Within DD-RSH-CAM, a Ru_Ge center in orthorhombic GeSe is found to have a distance from the Ru atom to its nearest neighbour, Se (charge 0) of 2.49 Å, a displacement of the Ru atom from the lattice site (charge 0) of 1.00 Å, a distance from the Ru atom to its nearest neighbour, Ge (charge -1) of 2.48 Å, a displacement of the Ru atom from the lattice site (charge -1) of 1.02 Å, a distance from the Ru atom to its nearest neighbour, Ge (charge -2) of 2.41 Å and a displacement of the Ru atom from the lattice site (charge -2) of 1.05 Å.